First-principles data

Within GGA-PBEsol, 4H hexagonal silver (P63/mmc starting geometry) is found to have a θ_D^el of 234.7 K. Measurements on Ag (Fm-3m) find a Debye temperature of 214 K (from elastic constants).